Computed values

Task: estimate the r2SCAN on HSE06 geometries result for As on Si's site next to S on Si's site in diamond cubic Si [Fd-3m] (charge 0, spin 1/2, about Cs symmetry, nucleus: Si with 4 Si at 2.36 to 2.37 Å, 5.87 Å from the atom with the most spin, mean of 2 alike) (remark: the cell is far too small for this state; the isotropic part lacks core polarization).
Answer: isotropic hyperfine constant a(²⁹Si) -20.3 MHz and ²⁹Si anisotropic HFCC A_aniso (A∥ = A_iso + 2A_aniso) -0.60 MHz

Task: estimate the LAK on r2SCAN geometries result for a Zn atom (with a share of the trapped electrons; neighbours O at 1.97, 1.99 and 2.05 Å; nearest metal Ga at 2.34 Å; 2.59 Å from the defect) at interstitial H (charge -1; as a hydroxyl; nearest metals Zn at 2.5 Å, Zn at 2.6 Å, Zn at 3.0 Å, Ga at 3.0 Å and Zn at 3.2 Å) in a-GaZnO (Ga:Zn = 1:1) (remark: such values missed their lab check; a learned potential made the glass; metals trap two of the electrons).
Answer: nuclear quadrupole coupling constant C_Q of ⁶⁷Zn -28.1 MHz and electric-field-gradient (EFG) asymmetry η 0.39

Task: estimate the DLPNO-CCSD(T)/CBS//B3LYP-D4 plus ωB97M-V/SMD solvation result for the wet-etch step in which aqueous OH⁻ breaks the Si-Ge bond of the SiGe cluster model SiH2(GeH3)-GeH3 (no further explicit waters, etchant at 1 mol/L, associative path) (remark: this method missed its lab check; with so few waters the separated reactants lie too high, so the etchant seems too reactive).
Answer: ΔG_RC relative to isolated reactants (T = 25 °C) 16.0 kJ mol⁻¹, G(TS1) − G(separated reactants) for Si–O formation at 25 °C 33.4 kJ mol⁻¹, relative free energy ΔG of the adduct IM1 at 25 °C (separated reactants taken as zero) -13.7 kJ mol⁻¹, Gibbs energy at 25 °C of the second transition state, where the silicon–germanium bond breaks, referenced to infinitely separated reactants -10.0 kJ mol⁻¹, ΔG(IM2) relative to isolated reactants (bond cleaved, new group on central atom, T = 25 °C) -47.0 kJ mol⁻¹ and TS3 free energy referenced to the free reactants (H transfer, 25 °C) -21.8 kJ mol⁻¹

Q: What does r2SCAN+rVV10 give for the reaction Mg-O-H* + Ti(OMe)4 → Mg-O-Ti(OMe)3* + MeOH (next cycle's ligand exchange; following O-H* + MgCp2 → O-Mg(C5H5)* + CpH and then O-Mg(C5H5)* + H2O → O-Mg(OH)* + CpH; the grafted Mg is bonded to two O and one OH of the surface) on (101) surface of α-cristobalite SiO2 with 4.9 Q³ silanols per nm² (1.63 nm² supercell) (remark: this method missed its lab check on barriers; the starting surface has a lower form)?
A: The reaction barrier with respect to the adsorbed initial state is 0.81 eV, the transition-state energy relative to the separated reactants is -1.33 eV, the reverse energy barrier from the product state before desorption is 0.44 eV and the overall kinetic barrier (largest E_later − E_earlier over all pairs of states, counting desorption) is 1.29 eV.

Q: What does harmonic transition-state theory on r2SCAN+rVV10//rev-vdW-DF2 give for the reaction Rh(MeCp)(chd)* → Rh(cyclo[CH2CHCHCHCHCH])(MeCp)* + H* on Rh(111) precovered with 7.6 CO per nm² (1.57 nm² cell, chd: 1,3-cyclohexadiene) (remark: the same calculation in rev-vdW-DF2 missed its lab check on clean surfaces' barriers; the barrier may be too high, as the path starts above the reactants' lowest state; any barrier to entering the layer is left out; the slab's lower magnetic state isn't used; may be too fast, as any rise to the separated fragments isn't counted)?
A: The common logarithm of the reaction probability per surface collision from the gas phase at 300 °C, layer blocking not included is 0.0.

Task: estimate the r2SCAN+rVV10//rev-vdW-DF2 result for the reaction ZrCpCl2* → ZrCl2* + (Cp)* on Al-terminated D023-ZrAl3(110) (remark: the same calculation in rev-vdW-DF2 missed its lab check; only an estimate, as no saddle converged).
Answer: E_a from the adsorbed reactant 1.83 eV

Q: What does rev-vdW-DF2 give for (CH3)3CNH2(ads) on Ru(0001) precovered with cyclopentadienyl (Cp) groups at 1.9 per nm² (surface cell area 1.59 nm²) (remark: this method missed its lab check on clean surfaces; the clean surface's cell may differ in width)?
A: The change in adsorption energy relative to the clean surface (positive = weaker binding) is 0.37 eV.

Task: estimate the RPBE-D3(0) on r2SCAN+rVV10 geometries result for graphene (free-standing) with a six-atom, single-ring hole whose 6 rim atoms each bear one F, plus one O atom (remark: r2SCAN+rVV10 missed the one such barrier measured; partly strain, at r2SCAN+rVV10's lattice constant).
Answer: transition-state energy for permeation relative to the free atom -1.83 eV, energy of the penetration transition state referenced to ½ O2 1.05 eV and relative energy of the penetration transition state, pristine-sheet adatom reference -0.02 eV

Task: estimate the r2SCAN molecular dynamics result for the Sb primary knock-on atom (PKA) in Sb2Te3 (antimony(III) telluride) (tetradymite structure, PKA bonded to 6 Te, 140-atom supercell at 0 K, r2SCAN+rVV10 lattice, recoil along [-0.38 -0.62 1 0.15], 31° from the nearest bond direction, impact parameter 1.5 Å with the Te atom 2.6 Å ahead).
Answer: maximum kinetic energy of any atom other than the PKA at a recoil energy of 6.91 eV 3.1 eV, maximum kinetic energy of any atom other than the PKA at a recoil energy of 7.57 eV 3.4 eV and maximum kinetic energy of any atom other than the PKA at a recoil energy of 8.29 eV 3.7 eV

Task: estimate the r2SCAN+rVV10 result for a ferroelectric o-phase (Pca21) HfO2 (001) layer between two grounded Mo (110) contacts (8 cation planes thick, bcc Mo strained to fit the film, abrupt single-domain model, polarization counted from cubic fluorite, with 1/2 O added for each outermost cation at its top interface) (remark: not checked against measurements; such voltages were far off in lab checks, mostly with the wrong sign).
Answer: built-in voltage V_bi (top minus bottom electron barrier, D = 0) -0.38 V

Task: estimate the BEEF-vdW on rev-vdW-DF2 geometries result for an ordered monolayer of the sulfonic acid C6H6O3S (R-SO3H → RSO3* + ½ H2, R = phenyl) on bare (111)-oriented gold surface (remark: this kind of calculation missed its lab check; without the herringbone reconstruction).
Answer: most favourable monolayer density in terms of energy per molecule (of 3.43, 3.92 and 4.58) 4.58 molecules/nm²

Task: estimate the r2SCAN meta-GGA result for V_O with 2 added F near the m-HfO2(001)/a-SiO2 interface (d = 0.2 Å from interface 1 into m-HfO2) (remark: one site in one model; the defect moves or rebonds away from this site; includes a wider rearrangement of the stack; not checked against measurements).
Answer: binding energy (positive if bound) relative to 2 separate atoms of interstitial F 4.7 Å into the amorphous SiO2 (Fermi level at the VBM of monoclinic HfO2) 3.96 eV

Task: estimate the LAK on r2SCAN geometries result for a Zn atom (bonded to 4 O at 1.90 to 2.00 Å) in amorphous Ga-Zn oxide (Ga:Zn = 1:5) (defect-free, quenched sample 3) (remark: such values missed their lab check; a learned potential made the glass).
Answer: nuclear quadrupole coupling constant C_Q of ⁶⁷Zn -18.8 MHz

Task: estimate the TASK on r2SCAN geometries result for GaP (F-43m) with Se on 3.12% of the P sites (7.7×10²⁰ cm⁻³) (periodic array of neutral dopants, at the undoped r2SCAN lattice, no spin-orbit coupling) (remark: the same calculation in HSE06 missed its lab check; the sampled k-points may miss some valleys).
Answer: E_F − E_VBM 2.588 eV, electron optical effective mass 0.402 m₀ and unscreened Drude plasma energy 1.63 eV

Task: estimate the r2SCAN+rVV10//rev-vdW-DF2 result for CH3CH2OH* dissociation to CH3CHOH* and H* on the Mo(110) surface with 2.3 preadsorbed EtCp ligands per nm² (surface cell area 1.75 nm²) (remark: the same calculation in rev-vdW-DF2 missed its lab check on clean surfaces' barriers).
Answer: E_a from the adsorbed reactant 0.80 eV, E_a of the reverse step, with the products adsorbed apart as the reference 1.51 eV and energy of the activated complex relative to the reactant in the gas phase 0.25 eV

Q: What does HSE06-D3//r2SCAN+rVV10 give for BF3 adsorbed on bare wurtzite ZnO(10-10) (coverage 0.75 per nm², intact) (remark: not checked against measurements)?
A: The adsorption energy E_ads (negative = exothermic) is -1.85 eV.